Computed values

Calculations on the recoil ejection of NH2 from the surface of β-Si3N4(10-10) with 4.5 NH2 and 4.5 NH per nm² (kick along the outward normal to the group NH2 as a whole, which has 1 N-Si bond to the surface and whose N lies 0.52 Å below the highest atom, 1.32 nm² cell at 0 K, one trajectory after a recoil of 5.418 eV) with r²SCAN molecular dynamics yield an Ek of NH₂ normal to the surface (t = 7.01 fs) of 3.86 eV, an Ek of NH₂ normal to the surface (t = 15.56 fs) of 2.15 eV, an Ek of NH₂ normal to the surface (t = 27.56 fs) of 1.10 eV, an Ek of NH₂ normal to the surface (t = 42.56 fs) of 0.73 eV and an Ek of NH₂ normal to the surface (t = 60.56 fs) of 0.54 eV.